Simulation summary

With HSE06 hybrid DFT, we obtain for Pd on the Si site in 4H-SiC (4H polytype, charge +1, spin 1/2, on the hexagonal site of Si, about C3v symmetry, nucleus: C with 4 Si at 1.88 to 1.89 Å, 6.36 Å from the atom with the most spin, mean of 3 alike) an isotropic ¹³C hyperfine coupling a of 7.82 MHz, an axial ¹³C hyperfine coupling b (A∥ = a + 2b) of 1.30 MHz, a net spin on the atom (in its Voronoi cell) of 0.013 electrons, a net s spin on the atom (in its PAW sphere) of 0.001 electrons and a net p spin on the atom (in its PAW sphere) of 0.006 electrons.